TASK on r²SCAN geometries gives rhombohedral (R3m) InGaZnO4 in which 6.25% of the Zn is replaced by Pb ([Pb] = 7.7×10²⁰ cm⁻³) (crystal with Ga and Zn in separate layers, periodic array of neutral dopants, at the undoped r2SCAN lattice, site symmetry m, no spin-orbit coupling) (remark: not checked against measurements) a theoretical Pb s gap-level centroid, E − E_VBM of 1.30 eV, a theoretical lead s gap-level bottom, from the VBM of 1.21 eV, a theoretical E_top − E_VBM of the Pb s in-gap band of 1.32 eV, an occupancy of the Pb s gap level of 100 % and a Pb share of the in-gap Pb s level of 29 %.